Compound	Symmetry	Theory	Maximum local magnetic moment [μB]	Magnetisation μ0M [T]	Magnitude of the spin polarisation P at the Fermi energy [%]	Energetic preference for ferromagnetism over the lowest-lying alternative ordering [meV per magnetic atom]
CoFe₆Ge	P4/mmm	r²SCAN	2.79	2.18	43	74